Calculated properties

Rh2Se4Zn (Fd-3m, no. 227) by GGA-PBEsol => mass density 6.96 g/cm3
Al36Ga10B2N48:Si at a strain of +1% by VASP (PBEsol, Makov-Payne) => ε(+/−) depth -0.501 eV, optical ionisation energy (E_opt) 0.567 eV
AgLiO2 (Cmme, no. 67) by DD-r²SCANH with spin-orbit coupling => calculated E_gap 2.17 eV
Th (Pm-3n) by GGA-PBE => total magnetic moment per atom 0.00 μ_B/atom
AgBaPdSr (F-43m, no. 216) by r²SCAN+rVV10 => total magnetic moment per atom 0.00 μ_B/atom
GaLa2O6Y (R-3, no. 148) by r²SCAN => calculated E_gap 4.85 eV
AlF2H (C2/c, no. 15) by r²SCAN+rVV10 => mass density 2.76 g/cm3, energy relative to competing phases 34 meV per atom, crystal binding energy relative to isolated atoms 4.56 eV atom⁻¹
GaHf11N12 (P-3m1, no. 164) by r²SCAN => mean atomic volume 12.1 Å3/atom
LaTcSi (P213) by r²SCAN => total magnetic moment per atom 0.00 μ_B/atom
Be9Br2Se2Te6 (Pmm2, no. 25) by HSE => calculated E_gap 2.53 eV
AsRhTi (Pnma, no. 62) by r²SCAN => total magnetic moment per atom 0.00 μ_B/atom
NaLuO2 (R-3m), (10-14) surface by r²SCAN => ionization potential 4.50 eV